1. trigonal LiSrCrF6 (space group P312, #149), neutral Va(F) defect, simulation box of 27 atoms: PBEsol (remark: doubtful: two programs disagree under PBEsol) largest local magnetic moment (spin contribution) 3.463 μ_B
2. tetragonal Sr6Hf6HO17 (space group I422, #97): r2SCAN+rVV10 (remark: doubtful: the moment doesn't fit the electron count, so bands are partly filled on this k-mesh) largest local magnetic moment (spin contribution) 0.059 μ_B
3. CuWO3F2 (space group P21/m): AK13 largest local magnetic moment (spin contribution) 0.734 μ_B
4. calcite-type iron(III) borate: AM05 largest local magnetic moment (spin contribution) 3.779 μ_B; vs lab value: ordered moment = 4.7 μB (for Fe, 77 K)
5. CaPuO4 (space group R-3m), (11-20) surface, 3.8 Å film: HSE06 largest local magnetic moment (spin contribution) 2.000 μ_B
6. tetragonal Ba2F2BrI (space group P4mm, #99), S(Br) defect, substitution level 1/4: N12 (remark: doubtful: differences from other cells or methods may come from unequal k-meshes, smearings or other settings) largest local magnetic moment (spin contribution) 0.517 μ_B
7. rhombohedral Y3MoO6 (space group R-3, #148): r2SCAN largest local magnetic moment (spin contribution) 1.987 μ_B
8. tetragonal BaCuCrAs2(100) surface (space group I-4m2, #119), 4.1-Å-thick slab: HISS largest local magnetic moment (spin contribution) 3.517 μ_B